Calculated properties

Q: What does AM05 give for a Mo<sub>Zr</sub> center in ordered Hf<sub>0.5</sub>Zr<sub>0.5</sub>C [R-3m] (under +1% of biaxial strain in the (0001) plane ({111} on the underlying cubic axes), 1 in 8) (remark: doubtful: it includes the strain energy of another functional's geometry)?
A: The substitution energy is 2.04 eV.

Q: What does PET-OMat-S (machine-learned potential) give for the (0 1 0) CoMn<sub>2</sub>NiP<sub>2</sub> surface [P2<sub>1</sub>/m] (3.4 Å film)?
A: The surface energy per unit area is 1.86 J/m².

Q: What does LDA give for the (0 0 1) Al<sub>2</sub>Ga<sub>2</sub>O<sub>8</sub>Si surface [C2/m] (7.4 Å film) (remark: doubtful: it includes the strain energy of another functional's geometry)?
A: The surface energy per unit area is 1.86 J/m².

Task: estimate the PBE result for a neutral V<sub>Al</sub> center in spinel zinc aluminum sulfide (28-atom cell).
Answer: mean radial shift ⟨Δr⟩ of the defect's first neighbours (negative if inward) 0.099 Å and displacement d<sub>max</sub> of the most displaced host atom 0.205 Å

Task: estimate the LDA result for InGa2Sb3 [I-4m2] (remark: doubtful: it includes the strain energy of another functional's geometry).
Answer: enthalpy of formation -0.10 eV atom⁻¹

Q: What does r2SCAN give for the (10-10) HfN<sub>6</sub>W<sub>5</sub> surface [P-31m] (13.0 Å film) (remark: doubtful: it includes the strain energy of another functional's geometry)?
A: The surface energy per unit area is 2.51 J/m².

Q: What does PBE give for the (1 1 0) Cu<sub>3</sub>Fe surface [P4/mmm] (5.4 Å film)?
A: The ⟨d<sub>NN</sub>⟩ is 2.509 Å and the film thickness measured between the outermost atomic centers is 3.606 Å.

Task: estimate the PBEsol result for P substituting for Ge in Si2GeSn [P-4m2] (1 in 8).
Answer: unit cell dimension a 4.088 Å, c 5.730 Å, mean distance between the dopant and its 4 nearest neighbours 2.366 Å and lattice volume change on a per-atom basis -0.626 %

Q: What does PET-OMAD-S (machine-learned potential) give for NbRuAl2 [I-4m2]?
A: The min. optical phonon freq. at Γ (imag. as negative) is 140.2 cm⁻¹.

Task: estimate the LDA result for cementite-type PPd<sub>3</sub>.
Answer: DOS near E<sub>F</sub> (about ±0.4 eV) 0.379 states/eV per atom

Q: What does PBEsol give for the (1 0 0) AlAs<sub>3</sub>In<sub>2</sub> surface [I-4m2] (4.2 Å film)?
A: The ⟨d<sub>NN</sub>⟩ is 2.506 Å, the film thickness measured between the outermost atomic centers is 2.820 Å and the shortest nearest-neighbor distance is 2.401 Å.

Q: What does PBE+D3(BJ) give for the (0 1 0) As<sub>2</sub>Ga<sub>3</sub>Sb surface [Imm2] (18.8 Å film) (remark: doubtful: it includes the strain energy of another functional's geometry)?
A: The surface energy per unit area is 0.79 J/m².

Q: What does LDA give for Y2Sc4AlInN8 [P-1]?
A: The mean atomic volume is 11.6 A^3/atom.

Task: estimate the PBEsol result for AgInSTe [R3m].
Answer: enthalpy of formation -0.23 eV atom⁻¹

Task: estimate the r2SCAN result for an Ir<sub>Ru</sub> center in rutile ruthenia (1 in 8) (remark: doubtful: it includes the strain energy of another functional's geometry).
Answer: substitution energy 0.65 eV

Q: What does TPSS give for HfTaB2 [P4/mmm]?
A: The DOS near E<sub>F</sub> (about ±0.4 eV) is 0.335 states/eV per atom.

Q: What does PBEsol give for a neutral V<sub>C</sub> center in BCNb<sub>4</sub>P<sub>2</sub> [P-3m1] (32-atom cell)?
A: The DOS near E<sub>F</sub> (about ±0.4 eV) is 0.340 states/eV per atom.

Q: What does PBE+D3(BJ) give for HfTiSe4 [P-3m1] (remark: doubtful: the average over energy may be far from the value at the Fermi level itself, and can even change the other way)?
A: The DOS near E<sub>F</sub> (about ±0.4 eV) is 0.238 states/eV per atom.

Q: What does PBEsol give for the (100) surface of SrGa4 [I4/mmm] (6.6 Å film)?
A: The ⟨d<sub>NN</sub>⟩ is 2.773 Å, the film thickness measured between the outermost atomic centers is 4.736 Å and the shortest nearest-neighbor distance is 2.607 Å.

Q: What does LDA give for the (1 1 0) Al<sub>2</sub>CuNi surface [P4/mmm] (8.3 Å film) (remark: doubtful: it includes the strain energy of another functional's geometry)?
A: The surface energy per unit area is 1.67 J/m².

Q: What does PBE give for a P<sub>O</sub> center (3-fold site) in Au<sub>2</sub>O<sub>4</sub>SiZn [P-3m1] (1 in 16)?
A: The unit cell dimension a is 2.951 Å, the c is 13.56 Å, the mean distance between the dopant and its 3 nearest neighbours is 2.251 Å and the lattice volume change on a per-atom basis is -11.57 %.

Q: What does SevenNet-l3i5+D3(BJ) (machine-learned potential) give for Cl<sub>8</sub>Hg<sub>3</sub>S<sub>2</sub>Sb<sub>2</sub> [C2/m]?
A: The mean atomic volume is 26.5 A^3/atom.

Q: What does r2SCAN give for an As<sub>Ge</sub> center (next to 3 Ge and 1 Si) in ordered Si<sub>0.5</sub>Ge<sub>0.5</sub> [P2<sub>1</sub>/m] (under -1.2% of biaxial strain in the (001) plane ({110} on the underlying cubic axes), 1 in 16) (remark: doubtful: it includes the strain energy of another functional's geometry)?
A: The substitution energy is 0.69 eV.

Task: estimate the PBE+D3(BJ) result for an atomically thin sheet of LiGaCl<sub>4</sub> (lithium tetrachlorogallate) [C2/m] (1 layer).
Answer: E<sub>vac</sub> − E<sub>VBM</sub> 7.79 eV